Computed values

La3IrAl3Ge2 (P-62m)
functional: r2SCAN meta-GGA
unscreened Drude plasma energy: 2.45 eV
minimum Drude plasma frequency over polarization directions: 2.18 eV
lowest-energy plasmon: 0.56 eV
energy width of the transparent range above the plasmon: 0.10 eV
solar-weighted absorptance of an optically thick sample: 50 %
luminous transmittance of a 10 nm thick film: 19 %

LaZn2AlSi (Imm2, #44)
functional: r2SCAN meta-GGA
unscreened Drude plasma energy: 3.14 eV
minimum Drude plasma frequency over polarization directions: 2.45 eV
lowest-energy plasmon: 14.05 eV
solar-weighted absorptance of an optically thick sample: 41 %
luminous transmittance of a 10 nm thick film: 21 %
width of the hyperbolic frequency range: 0.00 eV

Sc6FeSb2 (P-62m, #189)
functional: r2SCAN meta-GGA
unscreened Drude plasma energy: 1.76 eV
minimum Drude plasma frequency over polarization directions: 1.68 eV
lowest-energy plasmon: 14.86 eV
solar-weighted absorptance of an optically thick sample: 51 %
luminous transmittance of a 10 nm thick film: 35 %
width of the hyperbolic frequency range: 0.00 eV

TiTaAlC (P-6m2)
functional: r2SCAN meta-GGA
unscreened Drude plasma energy: 3.43 eV
minimum Drude plasma frequency over polarization directions: 2.62 eV
lowest-energy plasmon: 19.24 eV
solar-weighted absorptance of an optically thick sample: 49 %
luminous transmittance of a 10 nm thick film: 31 %
width of the hyperbolic frequency range: 0.00 eV